Simulation summary

formula, system, theory, length of its Ge-Ge bond to the surface (before the kick) [Å], interatomic distance in the Ge–Si bond to the surface before momentum transfer [Å], mean Ge-H bond length within the group (before the kick) [Å], group Bader charge q_Bader before recoil [e]
"(100)-oriented Si0.5Ge0.5 (2×1 reconstruction, starting termination of one H per dimer atom, subsequent HF uptake of 1.6 nm⁻²)", "recoil ejection of GeH2 from the surface, kick along the outward normal to the group GeH2 as a whole, which has 1 Ge-Ge and 1 Ge-Si bonds to the surface and whose Ge lies 1.34 Å below the highest atom, 1.22 nm² cell at 0 K", r²SCAN, 2.44, 2.40, 1.54, -0.08